Simulation summary

In4Ga3AlAs8 [Pm], neutral In vacancy (site 3 of 4), 32-atom cell, from the pure elements
functional: r2SCAN
remark: doubtful
E_form: 3.80 eV

LaAuSi [P63mc], neutral La vacancy, 24-atom cell, from the pure elements
functional: PET-OMAD-S (machine-learned potential)
E_form: 3.76 eV

AgAl6NiTi4 [Imm2], point defect V_{Al}⁰ (site 2 of 6), 24-atom simulation cell, with respect to the elemental phases
functional: SevenNet-0 (machine-learned potential)
remark: doubtful: it relaxed to a cell whose proportions differ from the given one's by over 8%
E_form: 1.75 eV

In2BiSbTe4 [P2/m], neutral Te vacancy (next to 1 Bi, 3 In and 2 Sb), 32-atom cell, from the pure elements
functional: PBEsol
remark: doubtful
E_form: 1.05 eV

Ga4MgRh2 [P4_2/mnm], point defect Mg_{Rh}⁰, 28-atom simulation cell, with respect to the elemental phases
functional: LDA
remark: doubtful: it includes the strain energy of another functional's geometry
E_form: 1.62 eV

CuMg3Sc4 [P4/mmm], point defect Mg_{Sc}⁰ (13-fold site), 32-atom simulation cell, with respect to the elemental phases
functional: PET-OMAD-S (machine-learned potential)
E_form: 0.23 eV

LaNaS4Sr2 [P2/m], point defect Na_{La}⁰, 32-atom simulation cell, with respect to the elemental phases
functional: r2SCAN
E_form: 6.58 eV

CaIn2Pt4Y [P-6m2], point defect Ca_{i}⁰, 32-atom simulation cell, with respect to the elemental phases
functional: r²SCAN+SOC
remark: doubtful: it includes the strain energy of another functional's geometry
E_form: 0.50 eV

Ba3Ga4Si2 [C2/m], point defect V_{Si}⁰, 27-atom simulation cell, with respect to the elemental phases
functional: HSE06
remark: doubtful: it includes the strain energy of another functional's geometry
E_form: 2.08 eV

6H-ZnS [P63mc], neutral Zn vacancy (site 2 of 3), 36-atom cell, Zn-rich
functional: PBEsol
remark: doubtful
E_form: 4.09 eV

InN2Y3 [P6_3/mmc], point defect Y_{In}⁰, 36-atom simulation cell, with respect to the elemental phases
functional: HSE06
remark: doubtful: it includes the strain energy of another functional's geometry
E_form: 2.06 eV

PdF3 (palladium(II) hexafluoropalladate(IV)) [R-3c], point defect V_{Pd}⁰, 32-atom cell, Pd-rich growth conditions
functional: TPSS
remark: doubtful: it includes the strain energy of another functional's geometry
E_form: 3.31 eV

ordered In0.4Al0.6As [Cm], point defect Al_{As}⁰ (site 3 of 5), 30-atom simulation cell, with respect to the elemental phases
functional: BEEF-vdW
remark: doubtful: it includes the strain energy of another functional's geometry
E_form: 3.31 eV

Sc4TiAl3 [P4/mmm], neutral Ti-on-Al antisite (site 1 of 3), 32-atom cell, from the pure elements
functional: r2SCAN
remark: doubtful: it includes the strain energy of another functional's geometry
E_form: 1.85 eV

ordered CoNi3Si0.5Ge1.5 [Pm], point defect Si_{Co}⁰ (next to 3 Ge, 8 Ni and 2 Si), 24-atom simulation cell, with respect to the elemental phases
functional: optB88-vdW
remark: doubtful: it includes the strain energy of another functional's geometry
E_form: 1.81 eV

Cu2LaZn10 [P-1], point defect V_{Cu}⁰, 26-atom simulation cell, with respect to the elemental phases
functional: BEEF-vdW
remark: doubtful: it includes the strain energy of another functional's geometry
E_form: 0.77 eV

TaAs2 [C2/m], neutral Ta-on-As antisite (8-fold site), 36-atom cell, Ta-rich
functional: HSE06
remark: doubtful: it includes the strain energy of another functional's geometry
E_form: 2.51 eV

Zn6SeTe5 [Pm], neutral Zn-on-Te antisite (site 2 of 5), 24-atom cell, from the pure elements
functional: PBEsol
E_form: 3.21 eV

Hf5TiC2N4 [P-3m1], neutral Hf vacancy (site 2 of 3), 36-atom cell, from the pure elements
functional: SG4
remark: doubtful: it includes the strain energy of another functional's geometry
E_form: 3.13 eV

Co5Ni3Si4 [Pm], point defect V_{Si}⁰ (site 4 of 4), 24-atom simulation cell, with respect to the elemental phases
functional: HSE06
remark: doubtful: it includes the strain energy of another functional's geometry
E_form: -2.19 eV

ordered Cd0.875Zn0.125Se0.625Te0.375 [P3m1], point defect Te_{Se}⁰ (site 3 of 5), 48-atom simulation cell, with respect to the elemental phases
functional: PBEsol
E_form: 0.40 eV

BBaPRu2 [I4mm], point defect B_{i}⁰, 25-atom simulation cell, with respect to the elemental phases
functional: HSE06
remark: doubtful: it includes the strain energy of another functional's geometry
E_form: 2.39 eV

Al6Co3NiRu2 [Pmmm], point defect V_{Al}⁰ (next to 6 Al, 4 Co and 4 Ru), 24-atom simulation cell, with respect to the elemental phases
functional: SevenNet-0 (machine-learned potential)
E_form: 3.58 eV

GaRuY [P-6m2], point defect V_{Ga}⁰, 36-atom simulation cell, with respect to the elemental phases
functional: HSE06
remark: doubtful: it includes the strain energy of another functional's geometry
E_form: 1.88 eV